compound & system & method & remark & result \\
\hline
Cu3/Ru(0001) & lowest-energy geometry found, no chemical reaction with the support & GGA-PBEsol & the same calculation in r2SCAN+rVV10 missed its lab check & average adatom–adatom binding energy per atom of the cluster, isolated-adatom reference (positive = attractive) 0.21 eV; E_(N−1) + E1 − EN (adsorbed clusters and isolated adatom) 0.42 eV; ΔE per atom relative to bulk metal 0.25 eV; average binding energy per atom of the supported cluster, free-atom reference (positive = bound) 3.83 eV \\
a 5-atom Cu cluster on bare TiN(100) & lowest form found, unreacted with the surface & r²SCAN+rVV10 & this method missed its lab check & average adatom–adatom binding energy per atom of the cluster, isolated-adatom reference (positive = attractive) 1.06 eV; E_(N−1) + E1 − EN (adsorbed clusters and isolated adatom) 1.78 eV; ΔE per atom relative to bulk metal 1.12 eV; average binding energy per atom of the supported cluster, free-atom reference (positive = bound) 3.01 eV; energy cost of dividing into two surface-bound clusters with 3 and 2 atoms 2.03 eV \\
adsorbed Cu cluster of 4 atoms on fluorinated alpha-Al2O3 (0001) having 15.3 F/nm² in bridging positions & lowest-energy geometry found, no chemical reaction with the support & HSE06+D3(BJ)//r²SCAN+rVV10 & the same calculation in r2SCAN+rVV10 missed its lab check & average adatom–adatom binding energy per atom of the cluster, isolated-adatom reference (positive = attractive) 1.28 eV; average binding energy per atom of the supported cluster, free-atom reference (positive = bound) 1.51 eV; energy cost of dividing into two surface-bound clusters with 2 and 2 atoms 1.54 eV \\
a 5-atom Cu cluster on Co(0001) & lowest form found, unreacted with the surface & RPBE & the same calculation in r2SCAN+rVV10 missed its lab check & average adatom–adatom binding energy per atom of the cluster, isolated-adatom reference (positive = attractive) 0.26 eV; E_(N−1) + E1 − EN (adsorbed clusters and isolated adatom) 0.45 eV; ΔE per atom relative to bulk metal 0.26 eV; average binding energy per atom of the supported cluster, free-atom reference (positive = bound) 2.78 eV; energy cost of dividing into two surface-bound clusters with 3 and 2 atoms 0.65 eV \\